Sr2SnSe3 (P-3m1) was studied in DFT (LDA), where its mh* (harmonic average over directions) equals 0.398 mₑ.
Within DFT-r2SCAN, BaCuAgSnS3Se (P1) (remark: doubtful: the cell and its end members may not have kept one structure) is found to have an alloy formation enthalpy from the P1 parent compounds BaAg2SnS3Se and BaCu2SnS3Se of 4.419 meV/atom.
cubic Rh3Pt (Pm-3m, No. 221) was studied in DFT-r2SCAN, where its formation energy equals -0.02 eV per atom.
Pb2Sn2SeS2Te (Cm) was studied in HISS (remark: doubtful), where its conduction-band effective mass equals 0.17 mₑ.
Within PET-MAD-S 1.6 (machine-learned potential), hexagonal BaCuIn (P-6m2, No. 187) is found to have a bulk modulus K of 37 GPa.
Ba2CaWO6 (C2/m) was studied in DFT-PBEsol, where its static dielectric constant κ equals 27.9.
Within DFT (LDA), Sc4PSb3 (Cmmm) is found to have a V/N of 22.0 Å3/atom.
Within DFT-PBEsol, triclinic CsYIn2I4Br2 (P1, No. 1) (+2% [001] uniaxial strain, lateral dimensions fixed) is found to have a total energy per atom referenced to zero strain of 0.717 meV/atom and a σ (uniaxial, tension positive) of 0.262 GPa.